Calculated properties

At the SevenNet-0 (machine-learned potential) level, Cd3Al2O6 (R3m) shows a Hill shear modulus of 19.09 GPa, a VRH-averaged elastic modulus E of 54.46 GPa, a C11 of 130.4 GPa, a C12 of 107.7 GPa, a C13 of 108.6 GPa and a C33 of 254.3 GPa.
At the MACE-MPA-0 (machine-learned potential) level, AgMg (R-3m) shows a Hill shear modulus of 21.98 GPa, a VRH-averaged elastic modulus E of 58.34 GPa, a C11 of 93.11 GPa, a C12 of 39.42 GPa, a C13 of 33.42 GPa and a C33 of 108.7 GPa.
At the PET-OMat-S (machine-learned potential) level, Ti2TaAlC2 (P6_3/mmc) shows a Hill shear modulus of 122.4 GPa, a VRH-averaged elastic modulus E of 295.4 GPa, a C11 of 341.0 GPa, a C12 of 89.18 GPa, a C13 of 85.41 GPa and a C33 of 309.5 GPa.
At the MACE-MPA-0+D3(BJ) (machine-learned potential) level, Ga2InAl2N5 (R3m) shows a Hill shear modulus of 133.8 GPa, a VRH-averaged elastic modulus E of 335.2 GPa, a C11 of 425.7 GPa, a C12 of 145.4 GPa, a C13 of 101.7 GPa and a C33 of 480.1 GPa.
At the PET-OMAD-S (machine-learned potential) level, Al5P2As2Sb (R3m) shows a Hill shear modulus of 34.09 GPa, a VRH-averaged elastic modulus E of 87.70 GPa, a C11 of 117.2 GPa, a C12 of 47.10 GPa, a C13 of 38.01 GPa and a C33 of 134.5 GPa.
At the SevenNet-0 (machine-learned potential) level, YZnSn (Ima2) (remark: doubtful: it relaxed to a cell whose proportions differ from the given one's by over 8%) shows a Hill shear modulus of 10.36 GPa, a VRH-averaged elastic modulus E of 29.40 GPa, a Hill-averaged Poisson ratio of 0.419, a polycrystalline P-wave velocity of 3.374 km/s, a speed of sound (shear waves, polycrystal) of 1.262 km/s and a Debye temperature derived from elastic moduli of 149.4 K.
According to DFT-r2SCAN, ordered Sn0.125Si0.875 (P-4m2) has a Hill shear modulus of 60.31 GPa, a VRH-averaged elastic modulus E of 147.1 GPa, a C11 of 176.3 GPa, a C12 of 29.44 GPa and a C13 of 56.49 GPa.
According to DFT-r2SCAN, ordered Ca0.75Sr0.25 (Pm-3m) has a Hill shear modulus of 7.41 GPa, a VRH-averaged elastic modulus E of 19.22 GPa, a C11 of 19.69 GPa, a C12 of 13.80 GPa, a C44 of 13.50 GPa and a Hill-averaged Poisson ratio of 0.297.
At the SevenNet-0 (machine-learned potential) level, NiPtGeSi (Pmn21) shows a Hill shear modulus of 26.73 GPa, a VRH-averaged elastic modulus E of 75.42 GPa, a Hill-averaged Poisson ratio of 0.410, a polycrystalline P-wave velocity of 4.169 km/s, a speed of sound (shear waves, polycrystal) of 1.624 km/s and a Debye temperature derived from elastic moduli of 224.7 K.
At the DFT-PBEsol level, rock-salt InN (Fm-3m) shows a Hill shear modulus of 105.8 GPa, a VRH-averaged elastic modulus E of 265.8 GPa, a C11 of 291.9 GPa, a C12 of 126.6 GPa, a C44 of 124.8 GPa and a Hill-averaged Poisson ratio of 0.256.
According to SevenNet-0 (machine-learned potential), Ni4Zn3Si3 (Pm) has a Hill shear modulus of 36.84 GPa and a VRH-averaged elastic modulus E of 101.4 GPa.
At the PET-OMat-S (machine-learned potential) level, FeNiP2Br2 (Pm) shows a Hill shear modulus of 24.18 GPa, a VRH-averaged elastic modulus E of 62.09 GPa, a Hill-averaged Poisson ratio of 0.284, a polycrystalline P-wave velocity of 3.944 km/s, a speed of sound (shear waves, polycrystal) of 2.167 km/s and a Debye temperature derived from elastic moduli of 274.0 K.
According to PET-OMAD-S (machine-learned potential), ordered Ta0.5Nb0.5P (Cm) has a Hill shear modulus of 100.4 GPa, a VRH-averaged elastic modulus E of 255.8 GPa, a Hill-averaged Poisson ratio of 0.274, a polycrystalline P-wave velocity of 5.991 km/s, a speed of sound (shear waves, polycrystal) of 3.342 km/s and a Debye temperature derived from elastic moduli of 444.2 K.
At the PET-OMat-S (machine-learned potential) level, PdPt2Te3 (Cmc2_1) shows a Hill shear modulus of 12.95 GPa and a VRH-averaged elastic modulus E of 37.17 GPa.
According to DFT-PBEsol, AgBr (F-43m) has a Hill shear modulus of 3.85 GPa, a VRH-averaged elastic modulus E of 11.17 GPa, a C11 of 38.94 GPa, a C12 of 35.31 GPa and a C44 of 6.35 GPa. In the lab, AgBr (Fm-3m) shows a shear modulus of 8.8 GPa and a Young's modulus of 25.3 GPa.
At the DFT-PBE level, TiSiO4 (F-43m) shows a Hill shear modulus of 25.51 GPa, a VRH-averaged elastic modulus E of 71.10 GPa, a C11 of 133.8 GPa, a C12 of 100.3 GPa and a C44 of 33.83 GPa.
According to DFT (LDA), ordered InP0.5As0.5 (P-4m2) has a Hill shear modulus of 30.77 GPa, a VRH-averaged elastic modulus E of 79.71 GPa, a C11 of 112.9 GPa, a C12 of 30.91 GPa, a C13 of 51.34 GPa and a C33 of 91.08 GPa.
According to MEAM (force field), NiFe2Co (P-6m2) has a Hill shear modulus of 70.13 GPa, a VRH-averaged elastic modulus E of 187.7 GPa, a C11 of 291.4 GPa, a C12 of 155.8 GPa, a C13 of 127.1 GPa and a C33 of 341.2 GPa.
According to DFT (LDA), GaN (P6_3/mmc) has a Hill shear modulus of 62.11 GPa, a VRH-averaged elastic modulus E of 171.3 GPa, an energy difference ΔE with respect to the wurtzite phase of 581.3 meV per atom and a Hill-averaged Poisson ratio of 0.380. When GaN (P63mc) is measured, the shear modulus is 118 GPa, the Young's modulus is 290 GPa and the Poisson's ratio is 0.183 (298 K).
At the DFT-r2SCAN level, Zr5Sn3 (P6_3/mcm) shows a Hill shear modulus of 59.87 GPa, a VRH-averaged elastic modulus E of 152.2 GPa, a C11 of 203.0 GPa, a C12 of 100.7 GPa, a C13 of 45.26 GPa and a C33 of 213.2 GPa.
According to MACE-MPA-0 (machine-learned potential), Ta5Nb2Ru7 (P4/mmm) has a Hill shear modulus of 61.63 GPa, a VRH-averaged elastic modulus E of 168.2 GPa, a C11 of 318.1 GPa, a C12 of 134.8 GPa, a C13 of 152.9 GPa and a C33 of 343.1 GPa.
According to DFT-PBE, ilmenite-type MgSnO3 (R-3) has a Hill shear modulus of 73.25 GPa, a VRH-averaged elastic modulus E of 187.2 GPa, a C11 of 271.0 GPa, a C12 of 113.5 GPa and a C13 of 72.97 GPa.
At the RPBE level, wurtzite Si0.5Ge0.5 shows a Hill shear modulus of 52.70 GPa, a VRH-averaged elastic modulus E of 125.8 GPa and an E − EZB of 16.71 meV per atom.
At the PET-OMAD-S (machine-learned potential) level, GaSb (at the lattice parameters of InSb) shows a Hill shear modulus of 23.50 GPa, a VRH-averaged elastic modulus E of 52.31 GPa, a C11 of 48.16 GPa, a C12 of 9.71 GPa, a C44 of 26.88 GPa and a Hill-averaged Poisson ratio of 0.113. As measured, unstrained GaSb (phase not stated) has a shear modulus of 34.2 GPa (isotropic average). As measured, unstrained GaSb (sphalerite, F-43m) has a Young's modulus of 76 GPa. As measured, unstrained GaSb (zincblende, F-43m) has a Poisson's ratio of 0.31.